{"formula": "GeS4Sb2", "sg": "I-4m2, No. 119", "xc": "PET-MAD-S 1.6 (machine-learned potential)", "remark": "doubtful: it includes the strain energy of another functional's geometry", "formation energy [eV per atom]": -0.15}
{"formula": "CsCl-type CaHg", "experiment": "formation enthalpy = -114 kJ/mol, or -0.589 eV/atom (298 K, Knudsen effusion mass spectrometry)", "xc": "PBE+D3", "formation energy [eV per atom]": -0.56}
{"formula": "GaB5P6", "sg": "P31m", "xc": "PBEsol", "formation energy [eV per atom]": -0.33}
{"formula": "Ga2AlN3", "sg": "P3m1", "case": "P3m1 order with 17% unlike pairs", "xc": "LDA", "remark": "doubtful: it includes the strain energy of another functional's geometry", "formation energy [eV per atom]": -1.26}
{"formula": "Ca2O6SnTi", "sg": "P4/mmm, No. 123", "xc": "r2SCAN", "remark": "doubtful: it includes the strain energy of another functional's geometry", "formation energy [eV per atom]": -2.89}
{"formula": "Hg2SSe", "sg": "P-4m2, No. 115", "xc": "r2SCAN+D3(BJ)-ATM", "formation energy [eV per atom]": -0.25}
{"formula": "AlAs2B3N2", "sg": "Pmm2, No. 25", "xc": "LDA", "remark": "doubtful: it includes the strain energy of another functional's geometry", "formation energy [eV per atom]": -0.02}
{"formula": "Ta2CrB2", "sg": "P4/mbm", "xc": "PBE", "formation energy [eV per atom]": -0.71}
{"formula": "HfZr5Ti4Si6", "sg": "Amm2", "xc": "PBEsol", "remark": "doubtful: it includes the strain energy of another functional's geometry", "formation energy [eV per atom]": -0.91}
{"formula": "inverse Heusler CoSiTi2", "xc": "PBE", "formation energy [eV per atom]": -0.36}
{"formula": "1T-S2Sn", "experiment": "formation enthalpy = -167 kJ/mol, or -0.577 eV/atom (298 K)", "xc": "LAK", "remark": "doubtful: it includes the strain energy of another functional's geometry", "formation energy [eV per atom]": -0.50}
{"formula": "CN4Nb3V2", "sg": "Amm2, No. 38", "xc": "PBEsol", "formation energy [eV per atom]": -1.10}